{"formula": "aqueous [RuO4]⁻", "case": "tetrahedral, doublet", "xc": "B3LYP-D4/C-PCM with 12 explicit outer waters", "mean bond length from Ru to oxo [Å]": 1.723, "mean number of hydrogen bonds donated to the outer waters": 0.0, "mean number of hydrogen bonds accepted from the outer waters": 5.3}